Simulation summary

Formula  Symmetry  Method  Remark  E_form [eV/atom]
TaNb5Ru6  Immm  r2SCAN+SOC  doubtful: it includes the strain energy of another functional's geometry  -0.3